Calculated properties

Q: What does MN15-L give for Ga2Al2BP5 in Cm?
A: The median energy of the optical transitions is 5.450 eV.